Simulation summary

formula, space group, system, method, remark, dipolar hyperfine constant T for ⁴⁷Ti (A∥ = a_iso + 2T) [MHz]
rutile titania, P42/mnm, "complex of Ga incorporated on the Ti sublattice and a H interstitial (Ga(Ti)–H(i)), charge -1, spin 1/2, about C1 symmetry, nucleus: Ti with 6 O at 1.95 to 2.04 Å, with the most spin", r²SCAN on HSE06 geometries, "hardly checked against measurements for such a metal; the orbital term is left out, and may be large; in a test radical the isotropic part was over 25% off the all-electron value", 8.26
wurtzite aluminium nitride, -, "complex of Si incorporated on the Al sublattice and Ti incorporated on the Al sublattice (Si(Al)–Ti(Al)), charge -1, spin 3/2, about C1 symmetry, nucleus: Ti with 4 N at 2.07 to 2.24 Å, part of the defect and with the most spin", HSE, "transition-metal guests' couplings missed their lab check; the orbital term is left out, and may be large", -1.82